Compound & Space group & Method & Result \\
\hline
Y3NbO7 & C2221 & the study of doping limits (r2SCAN, against HSE06's band edges) & n-type Fermi-level pinning position below the conduction band edge 0.61 eV; p-type doping limit relative to the valence band maximum 1.53 eV \\
Mn4AlGeC2 & P-6m2 & r2SCAN+rVV10 & bulk modulus B$_{0}$ 175 GPa \\